PET-OMAD-S (machine-learned potential) gives HfZrW2Mo2 (Imm2) (at 6 GPa) a volume per atom of 17.3 A^3/atom.